[HSE06 hybrid DFT] YCu2GeP [I4mm, no. 107]: lowest zone-center optical phonon frequency (negative if imaginary) = -59.22 1/cm
[rVV10] CuAgIrBr6 [R3, no. 146], +2.4% biaxial (0001) strain at constant perpendicular cell length (remark: doubtful: the smearing may have much effect on the result): spin polarization ratio near the Fermi energy = -39.34 %, largest on-site spin moment = 0.292 μ_B